Crystal & Space group & Case & Functional & Frequency of the lowest Γ-point optical mode (negative values denote imaginary frequencies) [cm^-1] \\
\hline
β-Mn2V2O7 & C2/m & biaxial ε∥ = -1.6%, (001) plane & GAM & 59.19 \\
BaLuTe2Cl & P4/mmm & - & PBEsol & -26.70 \\
NiAg2CuIn2 & P3m1 & - & MACE-MPA-0 (machine-learned potential) & 61.66 \\
V2CoSn & Immm & - & PET-OMat-S (machine-learned potential) & 139.0 \\
SrTl2P2 & P63/mmc & - & PET-OMAD-S+D3(BJ) (machine-learned potential) & 16.92 \\
MgPd5Ag2 & I4/mmm & - & PBEsol & 93.80 \\
Ti3WAl2 & P4/mmm & - & PET-OMat-S (machine-learned potential) & 136.4 \\
Pd6Co & C2/m & - & MACE-MPA-0 (machine-learned potential) & 90.63 \\